When SiCl3I on the Si-terminated IrSi(011) surface (axes b < a < c) is calculated with rev-vdW-DF2, the closest I(ads)–Ir(surf) contact is 2.95 angstrom, the longest intra-adsorbate Cl-Si bond length is 2.06 angstrom and the Si–I bond length in the adsorbate is 2.49 angstrom.